1. Zr3Au (P4/mmm), on the lattice of Nb3Au: optB88-vdW DOS near EF (about ±0.2 eV) 1.150 states/eV per atom, Fermi-surface average of vF 3.350 10⁵ m/s
2. Ti3Te5Se (R3): optB88-vdW DOS near EF (about ±0.2 eV) 0.498 states/eV per atom